With HSE06+D3, we obtain for a sheet of ScInS3 (space group P21/m) (1 layer) a VBM depth below vacuum of 7.11 eV. Calculations on a (010)-oriented surface of GaAlS3 (space group No. 62) (3.6-Å-thick slab) with DFT-LDA yield an electron affinity of 3.95 eV. Calculations on a (001)-oriented surface of Fe4Pd4Ni (space group No. 139) (3.6-Å-thick slab) with GGA-PBEsol (remark: doubtful) yield a N(E) within ~0.2 eV of E_F of 1.072 states/eV per atom and a near-E_F spin polarization of -61.03 %. Calculations on Hf substituting for Lu in La2YLuO6 (space group P21/c) (1 in 4) with HSE (remark: doubtful: the k-mesh, or the interpolation on it, may be too coarse) yield a calculated widest gap in the density of states around E_F of 5.701 eV. With GGA-PBEsol, we obtain for Fe2Co2SiGe (space group No. 31) a ΔH_f of -0.31 eV atom⁻¹. Calculations on As_{S} (site 1 of 3) in Ba2HfS4 (space group No. 11) (1/16 substitution) with r2SCAN+D3(BJ)-ATM yield a total spin magnetic moment of the cell of 1 μB and a highest spin moment of any atom of 0.438 μB. With r²SCAN, we obtain for Al_{i}× in HfZr3Al2C2 (space group No. 156) (32-atom supercell) a N(E) within ~0.4 eV of E_F of 0.303 states/eV per atom. With r²SCAN, we obtain for the (100) surface of Zr2TaGe2 (space group P4/mbm) (10.4 Å film) a N(E) within ~0.2 eV of E_F of 0.750 states/eV per atom.